Simulation summary

Calculations on InS (P-6m2) with r2SCAN+rVV10 shifted to the HSE06 gap yield a static index of refraction (electronic only) of 2.57, an ε<sub>∞</sub> of 6.59, an index of refraction at 589 nm of 2.78, a long-wavelength Δn of 0.131, a double refraction for 589 nm light of 0.227 and a direct-transition absorption onset at α = 1 × 10⁴ cm⁻¹ of 1.74 eV.